Simulation summary

calcium fluoride (CaF₂) (space group Fm3̄m), O_F–Y_Ca pair, charge 0, C3v symmetry
functional: PBEsol at r²SCAN's lattice
length of the defect's O-Y bond: 2.099 Å